Calculated properties

1. gas-phase dissociative electron attachment e⁻ + PCl2(OEt) → PCl(OEt) + Cl⁻: B2GP-PLYP-D3(BJ)//ωB97X-D3(BJ) (remark: not checked against measurements) reaction threshold energy from thermochemistry at 0 K -0.01 eV
2. a-Si3N4 surface bearing 4.3 NH2 groups and 4.3 NH groups per nm², N,N-dimethylaniline adsorbed, supercell area 1.16 nm², p_gas = 10 Pa: transition-state theory on optB88-vdW//r²SCAN+rVV10 (remark: not checked against measurements; one patch of a glass that a learned potential made; the reference surface relaxed to a lower form; the slab has a lower form) log10 of the equilibrium site occupancy (fraction of sites) by the intact molecule at 250 °C, neglecting reactions -5.3